compound  space group  case  functional  result
YZr4O9  P1  (10-1) surface, ending in 2 O over 2 O and Zr, from the bulk band edges  DFT (r2SCAN)  EA 2.80 eV
beryllium oxide  P42/mnm, No. 136  C_O center  r2SCAN with HSE06 band edges  ε(1+/0) − Ev 2.79 eV; Ec − ε(1+/0) 6.35 eV; ε(0/1-) − Ev 4.37 eV; Ec − ε(0/1-) 4.77 eV; ε(1-/2-) − Ev 5.04 eV; Ec − ε(1-/2-) 4.10 eV